First-principles data

Sr4PbTe5 [I4/mmm] | LAK (remark: doubtful: it includes the strain energy of another functional's geometry) | formation energy -1.62 eV per atom
BaMnO3 [P-3m1] | PBEsol (remark: not the ground state) | formation energy -2.32 eV per atom
Be2Zn3S5 [R3m] | PET-MAD-S 1.6+D3(BJ) (machine-learned potential) | formation energy -1.11 eV per atom
Sn3SiO8 [I-42m] | HSE06 | formation energy -1.78 eV per atom
Cu2MgGeS2Se2 [C2] | r2SCAN | formation energy -0.66 eV per atom
MgZn2HgS4 [I-4] | PBEsol | formation energy -0.82 eV per atom
Sc3Ag3MnSe8 [R-3m] | PBEsol | formation energy -0.89 eV per atom
Cd5HgSSe5 [P3m1] | PBEsol | formation energy -0.49 eV per atom